First-principles data

When orthorhombic BaSbO2Cl in Cmcm is calculated with r²SCAN+rVV10, the shear modulus of elasticity is 25 GPa and the Young's modulus E is 65 GPa.

When monoclinic Na2Sn(C2O4)2 in C2/c is calculated with r2SCAN, the shear modulus of elasticity is 17 GPa and the Young's modulus E is 41 GPa.

We ran r2SCAN on Ruddlesden-Popper Sr4Fe3O10 and found that its shear modulus of elasticity is 86 GPa and its Young's modulus E is 216 GPa.

When RbW2O6 in Fd-3m is calculated with PBEsol, the shear modulus of elasticity is 86 GPa and the Young's modulus E is 209 GPa.

When delafossite AgAlO2 in R-3m is calculated with r2SCAN, the shear modulus of elasticity is 63 GPa and the Young's modulus E is 169 GPa.

We ran r²SCAN+rVV10 on Ga4Sb3P in I-42m and found that its shear modulus of elasticity is 39 GPa and its Young's modulus E is 97 GPa.

When CsCl-type TiBe is calculated with r2SCAN, the shear modulus of elasticity is 83 GPa and the Young's modulus E is 205 GPa.

When cubic NpBi3 in Pm-3m is calculated with r2SCAN, the shear modulus of elasticity is 11 GPa and the Young's modulus E is 31 GPa.

When 2H-WTe2 in P63/mmc is calculated with r²SCAN+D4, the shear modulus of elasticity is 30 GPa and the Young's modulus E is 72 GPa. In experiments on WTe2 (Pmn21), the Young's modulus is 149.1 GPa (monolayer).

When hexagonal RbIn2As2 in P63/mmc is calculated with r²SCAN+rVV10, the shear modulus of elasticity is 19 GPa and the Young's modulus E is 48 GPa.

We ran r2SCAN on Mg2MnGa3 in Cmcm and found that its shear modulus of elasticity is 42 GPa and its Young's modulus E is 103 GPa.

When orthorhombic HfGeTe3 in Pnma is calculated with r2SCAN, the shear modulus of elasticity is 10 GPa and the Young's modulus E is 25 GPa.

We ran r2SCAN on D88 Zr5Si3 and found that its shear modulus of elasticity is 89 GPa and its Young's modulus E is 218 GPa. Measurements on it find a Young's modulus of 220 GPa.

We ran r2SCAN on monoclinic Sc6Se2S in P21/c and found that its shear modulus of elasticity is 43 GPa and its Young's modulus E is 107 GPa.

When hexagonal TbZrB4 in P6/mmm is calculated with r2SCAN, the shear modulus of elasticity is 200 GPa and the Young's modulus E is 452 GPa.

We ran r2SCAN on MgNb3N4 in Cmmm and found that its shear modulus of elasticity is 150 GPa and its Young's modulus E is 383 GPa.

We ran r²SCAN+rVV10 on monoclinic LuTa3O9 in P21/m and found that its shear modulus of elasticity is 94 GPa and its Young's modulus E is 235 GPa.

When Ti4GaC2 in Cmcm is calculated with r2SCAN, the shear modulus of elasticity is 121 GPa and the Young's modulus E is 296 GPa.

When rhombohedral Hf3Fe8Zn in R3m is calculated with r2SCAN, the shear modulus of elasticity is 71 GPa and the Young's modulus E is 183 GPa.

When monoclinic RbNaCoO3 in C2/c is calculated with r²SCAN+U, the shear modulus of elasticity is 32 GPa and the Young's modulus E is 82 GPa.

We ran r2SCAN on hexagonal Nb2Mn3Co in P63/mmc and found that its shear modulus of elasticity is 95 GPa and its Young's modulus E is 235 GPa.

When hexagonal Hf2Se in P63/mmc is calculated with r2SCAN, the shear modulus of elasticity is 74 GPa and the Young's modulus E is 185 GPa.

When orthorhombic La3Ir2Zn3 in Cmcm is calculated with r²SCAN+rVV10, the shear modulus of elasticity is 21 GPa and the Young's modulus E is 58 GPa.

We ran r2SCAN on scheelite-type AgTcO4 in I41/a and found that its shear modulus of elasticity is 14 GPa and its Young's modulus E is 37 GPa.

When orthorhombic Bi2Fe2Al2O9 in Pbam is calculated with r²SCAN+U, the shear modulus of elasticity is 61 GPa and the Young's modulus E is 151 GPa.

We ran r²SCAN+rVV10 on orthorhombic CaAu in Cmcm and found that its shear modulus of elasticity is 21 GPa and its Young's modulus E is 57 GPa.

When TlY5Te4 in I4/m is calculated with r2SCAN, the shear modulus of elasticity is 34 GPa and the Young's modulus E is 87 GPa.

When tetragonal Pr5GeSi2 in I4/mcm is calculated with PBEsol, the shear modulus of elasticity is 31 GPa and the Young's modulus E is 80 GPa.

When triclinic AgCrF6 in P-1 is calculated with r²SCAN+U, the shear modulus of elasticity is 17 GPa and the Young's modulus E is 43 GPa.

We ran r2SCAN on orthorhombic Hg5O4Br2 in Ibam and found that its shear modulus of elasticity is 14 GPa and its Young's modulus E is 39 GPa.

When triclinic K5NaNi5(P2O7)4 in P1 is calculated with r²SCAN+U, the shear modulus of elasticity is 31 GPa and the Young's modulus E is 78 GPa.

We ran r2SCAN on zircon-type TiSiO4 and found that its shear modulus of elasticity is 108 GPa and its Young's modulus E is 284 GPa.